DFT results

C17H22B10 (space group P-1) (at 1.5 GPa) was studied in LDA, where its calculated band gap equals 1.72 eV.

C8H6F3NO (space group P-1) was studied in B3PW91, where its calculated smallest direct gap equals 5.004 eV.

In2Cu2NiPdZr2 (space group P-4m2) was studied in GGA-PBEsol, where its ΔH_f equals -0.45 eV per atom.

Within MACE-MPA-0 (machine-learned potential), NiCu3Ru5 (space group Imm2) (-0.5% biaxial strain in the (001) plane) is found to have a volume of 12.8 Å³ per atom.

Within rigid-ion Morse (force field), barium strontium zirconium oxide (BaSr5ZrO8) (space group Immm) is found to have a volume of 18.3 Å³ per atom.

calcium niobium vanadium oxide (CaNbVO6) (space group Cm) was studied in TASK (remark: doubtful), where its hole effective mass (harmonic mean over directions) equals 4.494 mₑ.

C4H8N10O8 (space group P-1) (at 4.5 GPa) was studied in rVV10 (remark: doubtful), where its electron effective mass equals 4.04 mₑ.

LiSc2BiO6 (space group R3) (R3 order with 25% unlike pairs) was studied in HSE06, where its calculated band gap equals 3.87 eV.

MgHg3S2Se2 (space group R-3m) was studied in SevenNet-l3i5 (machine-learned potential) (remark: without LO-TO splitting), where its maximum zone-center phonon frequency (no LO-TO splitting) equals 224 1/cm.

magnesium mercury manganese telluride (Mg2HgMnTe4) (space group P3m1) was studied in r²SCAN (remark: not the ground state), where its volume equals 33.8 Å³ per atom.

tantalum rhodium silicide (Ta4RhSi) (space group I422) was studied in r²SCAN, where its volume equals 16.6 Å³ per atom.

Ba4BiTe2Br (space group I4/mmm) was studied in MS-B86bl, where its calculated smallest direct gap equals 0.910 eV.

Within r²SCAN+D3(BJ), MoSSe (space group Cm) is found to have a volume of 19.2 Å³ per atom.

NbS2 (niobium disulfide) (space group P6_3/mmc) (-3% uniaxial strain along [11-20], other dimensions held) was studied in GFN1-xTB (tight binding) (remark: doubtful: it relaxed to a cell whose proportions differ from the given one's by over 8%), where its N(E) within ~0.4 eV of E_F equals 0.889 states/eV per atom, its E(ε) − E(0) equals 4.889 meV/atom and its applied uniaxial stress (σ > 0 for tension) equals -3.947 GPa.

the Y-Lu-Ru-Ni compound YLu5Ru4Ni2 (space group I4/mmm) (at 3 GPa) was studied in HSE06, where its calculated band gap equals 0.00 eV.

Within GGA-PBEsol, indium gallium aluminum antimonide (InGa2Al3Sb6) (space group R3) (remark: doubtful: the gap is so narrow that the bands may be inverted) is found to have a hole effective mass (harmonic mean over directions) of 0.090 mₑ.